Calculated properties

crystal  system  functional  remark  result
a-SiO₂ (4.1 Si-CH₃/nm²)  surface Si atom (bonded to 2 O and C, and to F of the adsorbate; 0.4 Å below the adsorbate-free surface's top heavy atom) beside reacted XeF2 (split into Xe (with no bond to the surface), CH3F (with CH3 from the slab, with no bond to the surface) and F (on Si)), coverage 0.69 per nm²  r2SCAN on r2SCAN+rVV10 geometries  one small patch, and a learned potential made the glass; other products may be lower  Bader charge of Si (ground state) 3.12 e; Bader charge of Si (with the core hole, counting its charge) 3.04 e
bare Si(100), with buckled dimers (p(2×2))  surface Si atom (bonded to 3 Si, and to Si of the adsorbate; 0.3 Å below the adsorbate-free surface's top heavy atom; one of 2 alike) beside reacted Si2H6 (split into 2 × SiH3 (on Si)), coverage 0.85 per nm²  r2SCAN on r2SCAN+rVV10 geometries  other products may be lower  Bader charge of Si (ground state) -0.12 e; Bader charge of Si (with the core hole, counting its charge) -1.49 e; range of the initial-state Si 2p3/2 shifts over the like atoms (highest less lowest) 0.26 eV